According to r2SCAN with semicore states, an O atom (bonded to 1 In, 1 Ga and 1 Zn at 1.86 to 2.11 Å) in amorphous InGaZnO4 of low density (5.24 g/cm³) (defect-free, quenched sample 8) (remark: such values missed their lab check; a learned potential made the glass) has a ¹⁷O quadrupole coupling C_Q (eQV_zz/h) of 3.18 MHz.